DFT results

Within PBEsol, YC₂ [C2/c] is found to have an electronic density of states near the Fermi level (within about 0.2 eV) of 0.250 states/eV per atom, a Hill-averaged shear modulus GH of 48.21 GPa, an aggregate Young's modulus Y (VRH) of 125.8 GPa, an isotropic Poisson ratio (VRH) of 0.304, a vL (polycrystal) of 6.102 km s⁻¹ and a speed of sound (shear waves, polycrystal) of 3.235 km s⁻¹.
IrCu₅ [P4/mmm] was studied in PBEsol, where its electronic density of states near the Fermi level (within about 0.2 eV) equals 0.641 states/eV per atom, its Hill-averaged shear modulus GH equals 66.65 GPa, its aggregate Young's modulus Y (VRH) equals 179.5 GPa, its c11 equals 280.9 GPa, its c12 equals 150.8 GPa and its c13 equals 173.6 GPa.
Within PBEsol, Ni₇GaAs₂ [I4/mmm] (+1% biaxial strain in the (001) plane) is found to have an electronic density of states near the Fermi level (within about 0.2 eV) of 0.504 states/eV per atom, a strain energy of 1.336 meV atom⁻¹ and a ⟨σ∥⟩ (tension positive) of 1.367 GPa.
Within mBEEF, beta-W is found to have an electronic density of states near the Fermi level (within about 0.2 eV) of 0.294 states/eV per atom.
4H-Ag [P6₃/mmc] (-1% uniaxial strain along [0001]) was studied in PBEsol, where its electronic density of states near the Fermi level (within about 0.2 eV) equals 0.271 states/eV per atom and its Fermi-surface average of vF equals 13.65 10⁵ m/s.
Within WC, TaPd [P4/nmm] (+2% uniaxial strain along [100], other dimensions held) is found to have an electronic density of states near the Fermi level (within about 0.2 eV) of 0.576 states/eV per atom and a Fermi-surface average of vF of 4.331 10⁵ m/s.
LaAgAuGa₂ [P4/nmm] (on the lattice of LaRhAuGa2) was studied in HSEsol, where its electronic density of states near the Fermi level (within about 0.2 eV) equals 0.488 states/eV per atom.
PtCu₃ [Pmm2] (-1% uniaxial strain along [010]) was studied in r2SCAN, where its electronic density of states near the Fermi level (within about 0.2 eV) equals 0.315 states/eV per atom, its Fermi-surface average of vF equals 6.634 10⁵ m/s, its strain energy equals 1.044 meV atom⁻¹ and its tension-positive uniaxial stress equals -2.399 GPa.
Within LDA, Sc4Co2Cu [R-3m] is found to have an electronic density of states near the Fermi level (within about 0.2 eV) of 0.745 states/eV per atom.
Sr₃Cu₂O₅ [Immm] was studied in PBEsol, where its electronic density of states near the Fermi level (within about 0.2 eV) equals 0.233 states/eV per atom.
Within HSE06, Mn₆Si [R3̄m] (remark: doubtful: the run may have ended in a false, metastable or unconverged electronic or spin state) is found to have an electronic density of states near the Fermi level (within about 0.2 eV) of 0.350 states/eV per atom, a spin polarization near EF of -35.60 % and a largest single-site spin moment (m_max) of 4.244 μ_B.
Within r2SCAN, Ru2B3 [P63/mmc] (at 15 GPa) is found to have an electronic density of states near the Fermi level (within about 0.2 eV) of 0.178 states/eV per atom.
Within HSEsol, BaAu₄Bi₄ [I4/m] (on the lattice of CaAu4Bi4) is found to have an electronic density of states near the Fermi level (within about 0.2 eV) of 0.269 states/eV per atom.
Within PBEsol, Os₈Al [I4/mmm] is found to have an electronic density of states near the Fermi level (within about 0.2 eV) of 1.120 states/eV per atom.
V3Mn3Sb2 [R32] was studied in MGGAC (remark: doubtful: a missing or small moment may come from starting with too little spin, or none), where its electronic density of states near the Fermi level (within about 0.2 eV) equals 0.857 states/eV per atom.
Within PBEsol, Sr₂HfRuO₆ [C2/m] (at 10 GPa) is found to have an electronic density of states near the Fermi level (within about 0.2 eV) of 0.262 states/eV per atom, a spin polarization near EF of -91.68 % and a largest single-site spin moment (m_max) of 1.371 μ_B.
Within r2SCAN, ZnAs2 [P-3m1] is found to have an electronic density of states near the Fermi level (within about 0.2 eV) of 0.340 states/eV per atom and a Fermi-surface average of vF of 9.271 10⁵ m/s.
Ni5CdP [P4/mmm] (on the lattice of Ni5InP) was studied in LDA, where its electronic density of states near the Fermi level (within about 0.2 eV) equals 0.747 states/eV per atom.
VPt₃ [Pm3̄m] (+3% biaxial strain in the (001) plane) was studied in LDA (VWN), where its electronic density of states near the Fermi level (within about 0.2 eV) equals 1.121 states/eV per atom, its spin polarization near EF equals 74.23 % and its largest single-site spin moment (m_max) equals 1.325 μ_B. As measured, unstrained VPt3 (phase not stated) has an ordered moment of 1 μB (for V, 1.7 K, atomically ordered).
SrZn₅ [F4̄3m] was studied in HISS, where its electronic density of states near the Fermi level (within about 0.2 eV) equals 0.351 states/eV per atom.
Within HSE06+D3(BJ), TiSn2S2Te2Se2 [C2/m] (-3% biaxial strain in the (100) plane) is found to have an electronic density of states near the Fermi level (within about 0.2 eV) of 0.160 states/eV per atom.
Within r2SCAN, Mn4Co3Ni [P4/mmm] is found to have an electronic density of states near the Fermi level (within about 0.2 eV) of 0.625 states/eV per atom, a spin polarization near EF of 83.67 %, a Hill-averaged shear modulus GH of 109.3 GPa, an aggregate Young's modulus Y (VRH) of 275.8 GPa, a c11 of 305.5 GPa and a c12 of 136.6 GPa.
Zr4NiPdP2 [Pm] was studied in OFR2, where its electronic density of states near the Fermi level (within about 0.2 eV) equals 0.670 states/eV per atom.
Within PBEsol, NdIr₂Cd [Pmma] (on the lattice of NdCo2Cd) is found to have an electronic density of states near the Fermi level (within about 0.2 eV) of 0.683 states/eV per atom.
Sr2AuGa [Amm2] was studied in mBEEF, where its electronic density of states near the Fermi level (within about 0.2 eV) equals 0.753 states/eV per atom and its Fermi-surface average of vF equals 4.151 10⁵ m/s.
Ir₃Pt₄Cu [P4/mmm] was studied in PBEsol, where its electronic density of states near the Fermi level (within about 0.2 eV) equals 1.335 states/eV per atom, its Hill-averaged shear modulus GH equals 120.1 GPa, its aggregate Young's modulus Y (VRH) equals 317.6 GPa, its c11 equals 465.5 GPa, its c12 equals 206.0 GPa and its c13 equals 241.4 GPa.
Within r2SCAN+SOC, B11 TiAu [P4/nmm] is found to have an electronic density of states near the Fermi level (within about 0.2 eV) of 0.509 states/eV per atom.
Within TM, Nb₃ZnIn₂ [P4/mmm] (at 12 GPa) (remark: doubtful) is found to have an electronic density of states near the Fermi level (within about 0.2 eV) of 0.392 states/eV per atom.
Co₃CuAl₄ [P4/mmm] (-1.2% uniaxial strain along [100]) was studied in AM05, where its electronic density of states near the Fermi level (within about 0.2 eV) equals 0.383 states/eV per atom.
Within r2SCAN, MoAu3Ni [C2/c] is found to have an electronic density of states near the Fermi level (within about 0.2 eV) of 0.815 states/eV per atom.
Within PBEsol, CdMnO₃ [I4/mcm] (on the lattice of CdTiO3) is found to have an electronic density of states near the Fermi level (within about 0.2 eV) of 0.158 states/eV per atom, a spin polarization near EF of 94.58 % and a largest single-site spin moment (m_max) of 2.754 μ_B.
Ca2Co2CuO5 [Amm2] (+2% biaxial strain in the (001) plane) was studied in r2SCAN (remark: doubtful: the run may have ended in a false, metastable or unconverged electronic or spin state), where its electronic density of states near the Fermi level (within about 0.2 eV) equals 0.405 states/eV per atom, its spin polarization near EF equals -69.39 %, its largest single-site spin moment (m_max) equals 2.298 μ_B, its strain energy equals 14.77 meV atom⁻¹ and its ⟨σ∥⟩ (tension positive) equals 1.349 GPa.